Computed values

Rh2Pd3 (R-3m), (0001) surface, 11.1 Å film by HSE06 (remark: doubtful: it includes the strain energy of another functional's geometry) → surface energy σ 2.67 J m⁻²
Ir2BiO6 (P-31m), (11-20) surface, 7.9 Å film by PBEsol (remark: not the ground state; doubtful) → surface energy σ 1.34 J m⁻²